When RhScB₄ [Cmmm, orthorhombic] is calculated with r2SCAN, the B0 is 235 GPa.
We ran r²SCAN+rVV10 on SnSbSe₄ [C2/m, monoclinic] and found that its B0 is 33 GPa.